Simulation summary

Sc2AlF9 (space group P-3m1), (01-11) surface, ending in half a plane of F over F and Sc2AlF6, from the bulk band edges by DFT-HSE06 => ionization potential 12.18 eV
AgAsTeO6 (space group P-31c, #163), self-trapped hole polaron by DFT-r2SCAN => trapping energy 0.24 eV, level above valence band 0.65 eV, distortion energy 0.41 eV
Cr2B (space group I4/mcm, #140), isolated Cu solute atom by DFT-r2SCAN (remark: it replaces Cr) => heat of solution at saturation 1.20 eV, change of volume 0.5 Å³ per solute atom
α-Al2O3 (space group R-3c, #167), nearest-neighbor Zn_Al–Ge_Al pair by DFT-r2SCAN => binding energy (positive if they attract) (Ge_Al(+1) + Zn_Al(+1) → Ge_Al–Zn_Al(+2)) -0.35 eV, binding energy (positive if they attract) (Ge_Al(+1) + Zn_Al(0) → Ge_Al–Zn_Al(+1)) 0.11 eV, binding energy (positive if they attract) (Ge_Al(+1) + Zn_Al(-1) → Ge_Al–Zn_Al(0)) 0.69 eV, binding energy (positive if they attract) (Ge_Al(-1) + Zn_Al(-1) → Ge_Al–Zn_Al(-2)) -0.37 eV
4H-SiC, diffusion of interstitial phosphorus, 1- charge state by DFT-r2SCAN (remark: this method missed its lab check) => migration barrier (within the (0 0 1) plane) 1.35 eV
Ca5Si2N6 (space group C2/m, #12), V_N× defect, 4i, frac. coords. 0.36 0 0.07, μ_N at the N-rich limit by DFT-r2SCAN => unrelaxed formation energy 4.41 eV, change of net moment 1 μB
MoZnSr2O6 (space group I4/m, #87), V_Sr defect, growth conditions giving the lowest defect formation energy by r2SCAN with HSE06 band edges (remark: further charges may be stable) => formation energy with Fermi level in mid gap 2.68 eV
SnZn2O4 (space group Cmmm, #65), O_i defect by DFT-HSE06 (remark: further charges may be stable) => transition level above valence band (0/-2) 2.35 eV, transition level below conduction band (0/-2) 0.13 eV
V3IrO9 (space group C2/c, #15), Si_V defect, 8f site at (0.12, 0.1, 0.18) by r2SCAN with HSE06 band edges (remark: further charges may be stable) => unpaired electrons (charge 0) 1, unpaired electrons (charge -1) 0.00
Sn2RuNiNb2 (space group I-42d, #122), N_Sn defect by r2SCAN with HSE06 band edges (remark: further charges may be stable) => transition level above valence band (+1/0) 0.37 eV, transition level below conduction band (+1/0) 0.20 eV
sinoite (Si2ON2), Ti_Si defect by DD-RSH-CAM => emission width at 300 K (hole capture at charge -1) 0.82 eV
V7Ge (space group Pm-3), (110) surface, ending in VGe over 2 V by DFT-r2SCAN => work function 4.01 eV
CdC6O4Cl2·3H2O (011) (space group C2/c, #15), terminated by O (out of OH) over H (out of OH) and Cl, from the bulk band edges by DFT-HSE06 => ionization potential 7.02 eV
Zr3WN6 (space group Cmc21), (110) surface, ending in N over ZrN by DFT-r2SCAN => tensile surface stress averaged over directions 1.2 N/m
CuAgS (space group Cmcm, #63), Cd_Ag defect, growth conditions giving the lowest defect formation energy by r2SCAN with HSE06 band edges => formation energy with Fermi level in mid gap 1.57 eV
V4NiS8 (31-2) (space group C2/m, #12), terminated by half a layer of S over S and V, from the bulk band edges by DFT-r2SCAN => ionization potential 5.55 eV